DFT results

Compound	Case	Method	Remark	⁷¹Ga quadrupolar coupling constant C_Q [MHz]
amorphous form of Ga2O3	Ga atom (bonded to 6 O at 1.88 to 2.04 Å), quenched structure 4, no defects	HSE06 on r2SCAN geometries	such values missed their lab check; a learned potential made the glass	-13.6
amorphous In-Ga-Zn oxide (In:Ga:Zn = 1:1:2)	Ga atom (bonded to 4 O; 2.84 Å from the defect) at interstitial H (charge +1; as a hydroxyl; nearest metals Zn at 2.3 Å, In at 2.6 Å, In at 2.8 Å, Ga at 2.8 Å and Zn at 3.3 Å)	LAK on r2SCAN geometries	such values missed their lab check; a learned potential made the glass	12.9